First-principles data

| crystal | symmetry | functional | remark | formation enthalpy [eV/atom] | measured |
|---|---|---|---|---|---|
| Ni₃Ag | Pmm2, No. 25 | LDA | - | 0.25 | - |
| ZrScNi₇ | Cm, No. 8 | r2SCAN | - | -0.39 | - |
| InGa₄PAs₄ | R3m, No. 160 | r2SCAN | - | -0.42 | - |
| BaCaO₂ | P4/mmm, No. 123 | PBEsol | - | -2.63 | - |
| CaSe2O5 | C2/c | r2SCAN | doubtful: it includes the strain energy of another functional's geometry | -1.59 | - |
| TiMnPdCd | Pmmm, No. 47 | r2SCAN | doubtful: it includes the strain energy of another functional's geometry | -0.19 | - |
| gamma-Ti₃O₅ | - | PBEsol | - | -3.08 | Ti3O5 (alpha): formation enthalpy -2459.4 kJ/mol |
| Sc₂In₃YP₆ | P3m1, No. 156 | r2SCAN | doubtful | -0.84 | - |